According to r2SCANh, rhombohedral LuCsO$_2$ (R-3m, no. 166) has an enthalpy of formation of -2.86 eV/atom.

According to DFT-PBE, Eu2MgWO6 (P21/c) has an enthalpy of formation of -2.75 eV/atom.